Simulation summary

Calculations on TaAgZn2 [P4mm] with r2SCAN+SOC yield a mean density of states in a window of roughly ±0.2 eV centred on E$_F$ of 0.298 states/eV per atom and an average Fermi velocity of 7.376 10⁵ m/s.

With hybrid DFT (HSE06), we obtain for cubic LiZrRuP [No. 216] (remark: doubtful) an electron effective mass m* of 0.42 m₀.

Calculations on monoclinic ZrSn$_2$Se$_6$ [No. 12] with r2SCAN+D3(BJ)-ATM+SOC yield a volume per atom of 27 Å³/atom.

With DFT (r2SCAN), we obtain for cubic KAg$_3$HfSe$_4$ [No. 215] (remark: without LO-TO splitting) an ω$_{max}$(Γ) of 251 cm-1.